{"formula": "gaseous LuMe2", "case": "name: dimethyllutetium", "xc": "binary-encounter-Bethe (BEB) theory on G0W0 levels//ωB97X-D3(BJ)", "remark": "not checked against measurements", "maximum of the total ionization cross section σ_ion(E) for electron collisions [Å²]": 12.5, "position of the maximum in the electron ionisation cross-section [eV]": 69}
{"formula": "Cu2O", "sg": "Pn-3m", "case": "interstitial Pd", "xc": "r2SCAN with HSE06 band edges", "remark": "a lower state may be missing; a further charge may be stable", "highest stable defect charge state [e]": 0.00, "lowest stable charge state [e]": -1}